Calculated properties

| Crystal | Symmetry | System | Theory | Remark | Result |
|---|---|---|---|---|---|
| LaNiGe | P4/nmm | on the lattice of LaRuGe | PBEsol | - | N(E) within ~0.2 eV of EF 0.806 states/eV per atom; intraband plasma frequency ωp (isotropic average) 2.859 eV; unscreened plasma energy in the basal plane 3.115 eV; Drude ħω_p (c-axis component) 2.261 eV; directionally averaged resistivity–mean free path product 19.13 10⁻¹⁶ Ω m²; product of resistivity and electron mean free path in the ab plane 16.27 10⁻¹⁶ Ω m² |
| Rb2KTlI4 | P2/m | +2.4% uniaxial strain along [100] | PBEsol | - | calculated VBM–CBM gap 3.3 eV |
| ordered MgSe0.25Te0.75 | P-4m2 | - | r2SCAN | doubtful: two programs disagree under PBEsol | V/N 32 Å3/atom |
| Cs2Pd2PtSe4 | Fmmm | +1.5% biaxial strain in the (010) plane | HSE06 | - | calculated minimum vertical band gap 2.125 eV |